First-principles data

At the DFT (r2SCAN) level, CaMg2Pd [Cmcm] shows a magnetic moment per atom of 0.00 μ_B/atom.

According to DFT (r2SCAN), MnCoAs(100) [Pnma] (another cut) has an electron work function of 3.71 eV.

According to r2SCAN+rVV10, KZrS2 [R-3m] has an atomic volume of 22.2 Å3/atom.

According to DFT (r2SCAN), TmPdSn [P-62m] has a bulk modulus of 108 GPa.

According to DFT (r2SCAN), Ca2(O2)F2 [C2/m] has a calculated bandgap of 4.23 eV.

According to r2SCAN with spin-orbit coupling, anti-K2NiF4-type Ca4Sb2O has a spin-orbit split-off energy ΔSO (r2SCAN) of 0.557 eV, a r2SCAN spin splitting at the valence band maximum of 0.000 meV, a linear spin-splitting coefficient at the valence band maximum (r2SCAN) of 0.00 eV Å, a relative weight of the Rashba component in the r2SCAN valence-band-edge spin texture of 0.00 % and a CBM spin splitting (r2SCAN) of 0.000 meV.

According to DFT (r2SCAN), MnBe2 [P6_3/mmc] has a ΔEf of -0.24 eV atom⁻¹.

At the DFT (r2SCAN) level, La6FeTl2(110) [C2/m] (no spin) shows an electron work function of 2.82 eV.

At the DFT (r2SCAN) level, Fe3Al (triiron aluminide) [Fm-3m] shows a site magnetic moment (max.) of 2.64 μ_B, a μ_0M_s of 1.79 T, a Fermi-level spin polarization magnitude of 71 % and an energy of the lowest non-ferromagnetic order relative to the ferromagnetic state of 121 meV per magnetic atom. As measured, Fe3Al (Fm-3m) has an ordered moment of 2.16 μB (DO3, for Fe, 298 K, Fe_II site (8 Fe neighbours), spin moment, neutron diffraction) and a saturation magnetisation of 1.1 T (293 K).

At the DFT (r2SCAN) level, Ir4CuGa3(114) [I4/mmm] shows an electron work function of 5.07 eV.

At the DFT (r2SCAN) level, Ba2SrY2Cu2PtO10 [C2/m] shows a magnetic moment per atom of 0.00 μ_B/atom.

According to r2SCAN+U, Li4Mo3O8 [C2] has an atomic volume of 10.8 Å3/atom.

At the DFT (r2SCAN) level, perovskite yttrium orthochromite shows a magnetic moment per atom of 0.00 μ_B/atom.

According to DFT (r2SCAN), Fe13Zn3 [Pm-3m] has a bulk modulus of 164 GPa.

At the the RPA on formation and cohesion (on r2SCAN's orbitals) level, SbO(PO4) [C2/c] shows a RPA formation energy of -1.91 eV atom⁻¹ and a RPA atomization energy per atom of 4.53 eV atom⁻¹.

According to r2SCAN+U+rVV10, Rb3CoI5 [Pnma] has a site magnetic moment (max.) of 2.57 μ_B, a μ_0M_s of 0.00 T and an energy of the lowest non-ferromagnetic order relative to the ferromagnetic state of -2 meV per magnetic atom.

According to DFT (r2SCAN), MnGa2S4 (manganese gallium sulfide) [I-4] has a magnetic moment per atom of 0.00 μ_B/atom.

At the DFT (r2SCAN) level, TaCo2B [P2_1/c] shows an atomic volume of 10.7 Å3/atom.

According to the RPA on formation and cohesion (on r2SCAN's orbitals), Ca3MgO4 [Cmmm] has a RPA atomization energy per atom of 5.09 eV atom⁻¹ and a RPA formation energy of -3.11 eV atom⁻¹.

According to hybrid DFT (HSE06), Li8Bi2Te [I4/mmm] has a calculated minimum direct band gap of 1.72 eV.

At the G0W0 with spin-orbit coupling level, CaFe2O4-type BaLa2O4 shows a calculated bandgap of 5.02 eV.

According to DFT (r2SCAN), Fe3Al3Sn2 [P-1] has a magnetic moment per atom of 0.00 μ_B/atom.

According to r2SCAN+rVV10, CuIn2AsTe2 [I-4m2] has a ΔEf of -0.34 eV atom⁻¹.

According to r2SCAN+rVV10, Mg4Te3Se [P-4m2] has a bulk modulus of 41 GPa.